{"formula": "wurtzite InN", "sg": "P63mc", "case": "Al on In's site, neutral", "xc": "HSE", "direction-independent on-site spring constant k of aluminum [eV/Å²]": 16.4}
{"formula": "c-boron phosphide", "case": "Al_B center, zero net charge", "xc": "r²SCAN", "direction-independent on-site spring constant k of aluminum [eV/Å²]": 20.7}
{"formula": "indium phosphide (InP)", "case": "Al_i center, defect charge of +3", "xc": "r²SCAN", "direction-independent on-site spring constant k of aluminum [eV/Å²]": 7.7}
{"formula": "4H-silicon carbide", "sg": "P63mc, no. 186", "case": "Al_C center, 4H, hexagonal C site, charge state -1", "xc": "r²SCAN", "Al self-force constant along the softest principal axis [eV/Å²]": 24.3, "intermediate principal value of the onsite force-constant tensor Φ_ii of the aluminum atom [eV/Å²]": 25.4, "on-site spring constant k_max of aluminum in the direction of greatest stiffness [eV/Å²]": 25.4}